Simulation summary

Al₂PdMgSc₄ (space group R3̄m, no. 166) was studied in r2SCAN, where its elastic shear modulus equals 43.8 GPa, its tensile modulus equals 111 GPa, its Poisson's ratio equals 0.27, its ρ equals 3.81 g cm⁻³, its bulk modulus (K) equals 80.2 GPa and its Ranganathan–Ostoja-Starzewski anisotropy index equals 1.1.
Within r2SCAN, ZnIrZr₄ (space group I422, no. 97) (remark: metallic, and in good metals electrons carry most of the heat) is found to have a Pugh's ductility index (B/G) of 3.93, a longitudinal sound velocity of 4.45 km/s, a transverse sound velocity of 1.94 km/s, a Debye sound velocity vD of 2.19 km/s, a Debye characteristic temperature of 241 K and an amorphous limit of the lattice thermal conductivity of 0.63 W m-1 K-1.
Ga₃Mo (space group C2/m, no. 12) was studied in r2SCAN, where its Mo 4d electron count per atom (filled states) equals 5.6, its molybdenum 4d band centre (filled states only, Fermi level at zero) equals -2.11 eV, its Ga 4s electron count per atom (filled states) equals 1.0, its gallium 4s band centre (filled states only, Fermi level at zero) equals -6.66 eV, its Ga 4p electron count per atom (filled states) equals 2.0 and its gallium 4p band centre (filled states only, Fermi level at zero) equals -4.21 eV.
Within r2SCAN, Zn₃Mn₂V₄C₃ (space group C2/c, no. 15) is found to have a Drude plasma energy ħΩ_p of 1.83 eV, a vF,rms of 1.68 ×10⁵ m/s, a product of resistivity and mean free path of 27.3 ×10⁻¹⁶ Ω m², a lowest plasma frequency ωp of 1.59 eV, a max. plasma freq. of 1.94 eV and a best-axis ρλ of 24.7 ×10⁻¹⁶ Ω m².
Within r2SCAN, NbO₂ (space group C2/m, no. 12) is found to have a CIELAB lightness L* of 60, a redness (a*) of -9, a b* (CIELAB color) of 13 and a CIELAB chroma C* of 16.
AlMg₁₆Ba₂ (space group R3m, no. 160) was studied in r2SCAN, where its formation energy from the elements equals -0.1 eV/atom.
HoNi2Ge2 (space group I4/mmm) was studied in r2SCAN, where its interband imaginary permittivity ε″ at 0.5 eV equals 54, its interband imaginary permittivity ε″ at 0.75 eV equals 32, its interband imaginary permittivity ε″ at 1 eV equals 21, its interband imaginary permittivity ε″ at 1.25 eV equals 13, its interband imaginary permittivity ε″ at 1.5 eV equals 11 and its interband imaginary permittivity ε″ at 2 eV equals 9.1.
GaZrSb (space group Fdd2, no. 43) was studied in r2SCAN, where its real part of the dielectric function at 633 nm equals 3.7 and its optical dielectric constant (imaginary part, 633 nm) equals 24.
LaAsP₄ (space group P2₁/m, no. 11) was studied in r2SCAN, where its energy separation between the two highest valence bands equals 0.00 eV.
LiCuPdF6 (space group Pc) was studied in r2SCAN+U, where its average QTAIM atomic volume of Li equals 3.0 Å^3, its average QTAIM atomic volume of Cu equals 9.0 Å^3, its average QTAIM atomic volume of Pd equals 12.3 Å^3 and its average QTAIM atomic volume of F equals 13.0 Å^3.
Within r2SCAN, TaTi (space group P4/nmm, no. 129) is found to have a Drude plasma energy ħΩ_p of 4.93 eV, a vF,rms of 3.65 ×10⁵ m/s, a product of resistivity and mean free path of 7.95 ×10⁻¹⁶ Ω m², a lowest plasma frequency ωp of 4.75 eV, a max. plasma freq. of 5.02 eV and a best-axis ρλ of 7.66 ×10⁻¹⁶ Ω m².
Within r2SCAN, Mn₄Nb₂Si₅ (space group Ibam, no. 72) is found to have an elastic shear modulus of 103 GPa, a tensile modulus of 253 GPa, a Poisson's ratio of 0.23, a ρ of 6.22 g cm⁻³, a bulk modulus (K) of 155 GPa and a Ranganathan–Ostoja-Starzewski anisotropy index of 0.33.
Hf2Pd3In (space group Cmmm) was studied in r2SCAN, where its R(450 nm) equals 37 %, its R(550 nm) equals 42 %, its R(633 nm) equals 55 % and its R(650 nm) equals 56 %.
Within r2SCAN, Bi₂MoTi₅ (space group I4/mmm, no. 139) is found to have a real part of the dielectric function at 633 nm of 5.2 and an optical dielectric constant (imaginary part, 633 nm) of 25.
Within r2SCAN+rVV10, CmAt2 (space group R3m) is found to have an atomic volume of 40 Å3/atom.
PdDyAs (space group Pnma, no. 62) was studied in r2SCAN, where its solar absorptance αs (opaque) equals 55 %, its luminous transmittance of a 10 nm thick film equals 24 %, its width of the photon-energy range with hyperbolic dispersion equals 0.00 eV and its mean imaginary part of the interband dielectric function from 800 to 2500 nm equals 11.